We ran PBE+D3(BJ) on a 2D slab of CdSn₅O₆ (Pmm2) (number of layers: 1) and found that its cleavage energy Ecl is 0.5 J/m2. We ran LDA on γ-LiAlO₂ and found that its effective mass of electrons is 0.48 m0. We ran PBE on WMn₂Sn (Fm3̄m) and found that its average Fermi velocity is 2.827 10⁵ m/s. We ran PBE on the (101̄0) RhCo surface (R3̄m) (5.3 Å thin film) and found that its E_vac − EF is 4.6 eV. When V_K× in CsKF₂ (P4/mmm) (pure-element reservoirs, 32-atom supercell) is calculated with SevenNet-0+D3(BJ) (machine-learned potential), the defect formation enthalpy ΔHf is 3.8 eV. When Sr₂ZrTiO₆ (P4mm) is calculated with GW (G0W0 from PBEsol), the calculated bandgap energy is 4.4 eV. We ran PBEsol on Mg2SnSiN4 (Pc) and found that its mean high-frequency relative permittivity is 5.153. When WSSe (R3m) is calculated with rSCAN (remark: doubtful: it includes the strain energy of another functional's geometry), the formation energy per atom is -0.7 eV atom⁻¹. We ran PBEsol on a (111) film of Pt (about 14 Å thick, with Au for the outermost Pt) and found that its E_vac − EF is 5.5 eV. We ran AM05 on a neutral Mo vacancy (site 2 of 2) in NbMoN2 (P3m1) (32-atom cell, from the pure elements) (remark: doubtful: it includes the strain energy of another functional's geometry) and found that its defect formation enthalpy ΔHf is 1.3 eV. When Ga4AlAsP3Sb (Cm) is calculated with PBEsol (remark: doubtful), the effective mass of electrons is 0.29 m0. We ran PBEsol on Be substituting for Al (site 3 of 3) in GaAlAs2 (P3m1) (1 in 12) and found that its calculated widest DOS gap near the Fermi level EF is 0.842 eV and its calculated electronic gap between occupied and empty levels is 0.000 eV. When In₃GaO₆ (R3) is calculated with PBE+D3(BJ), the calculated bandgap energy is 1.1 eV. When a neutral Te-on-Sb antisite (site 3 of 4) in Sb4Se3Te3 (P1) (30-atom cell, from the pure elements) is calculated with PBE+D3(BJ) (remark: doubtful: it includes the strain energy of another functional's geometry), the defect formation enthalpy ΔHf is 1.0 eV. We ran LDA on ZrSnHf₂Si₂O₁₂ (C2) (remark: doubtful) and found that its harmonic mean of the directional hole effective masses is 3.362 m0. We ran optB88-vdW on W3Ni (Pm-3m) (remark: doubtful: it includes the strain energy of another functional's geometry) and found that its formation energy per atom is 0.2 eV atom⁻¹.